Calculated properties

adsorbed AlF₂ on Rh(100); rev-vdW-DF2; net QTAIM charge on the adsorbate 0.48 e; adsorbate-induced work function change, one adsorbate per 1.16 nm² 0.66 eV; top harmonic vibrational frequency of the adsorbed species 799 cm⁻¹